| crystal | symmetry | method | remark | result |
|---|---|---|---|---|
| Pt7Ag6 | R-3m | mBEEF | doubtful | near-Fermi-level density of states (DOS, window half-width ≈ 0.4 eV) 0.457 states/eV per atom |
| TlPbRbBr6 | P312 | PBEsol | - | atomic volume 39.4 Å3/atom |